First-principles data

compound  space group  system  method  remark  ω_max(Γ) [cm-1]
CuAg3Si2Se6  P1  at 1 GPa  PET-MAD-S 1.6 (machine-learned potential)  without LO-TO splitting  461